First-principles data

- rhombohedral KCa2InCl6 in R3: PBEsol formation energy per atom -2.04 eV/atom
- tetragonal Ag8Ga in I4/mmm: PBEsol formation energy per atom -0.02 eV/atom
- hexagonal SrCuBi in P6_3/mmc: optB88-vdW formation energy per atom -0.59 eV/atom
- tetragonal La4SnSe3 in I4/mmm: MACE-MPA-0 (machine-learned potential) formation energy per atom -1.71 eV/atom
- monoclinic wolframite scandium orthoniobate: PBEsol formation energy per atom -3.16 eV/atom
- tetragonal Li2ZnSiS4 in I-42m: vdW-DF2 formation energy per atom -1.20 eV/atom
- tetragonal Ag2Cu2TiSe4 in I-42m: r2SCAN formation energy per atom -0.57 eV/atom
- monoclinic Ag2ZnGeSeS3 in Cm: PBEsol formation energy per atom -0.34 eV/atom
- BaSr2CaPt in P4/mmm: MS-PBEl formation energy per atom -0.35 eV/atom
- orthorhombic BeZnI4 in I222: LAK (remark: doubtful: it includes the strain energy of another functional's geometry) formation energy per atom -0.84 eV/atom
- orthorhombic V2Al3Zn3 in C222: PBEsol formation energy per atom -0.08 eV/atom
- monoclinic Ru2Co2Ni in P2/m: MACE-MPA-0 (machine-learned potential) formation energy per atom 0.16 eV/atom
- triclinic In2AlGaTe2Se2 in P1: PET-MAD-S 1.6 (machine-learned potential) formation energy per atom -0.54 eV/atom
- monoclinic IrAg2Cu3 in P2/m: r2SCAN formation energy per atom 0.19 eV/atom
- orthorhombic Ba4AsBr4Cl in Immm: PET-OMat-S (machine-learned potential) formation energy per atom -2.12 eV/atom
- tetragonal VRh2Ir in P4/mmm: LAK formation energy per atom -0.45 eV/atom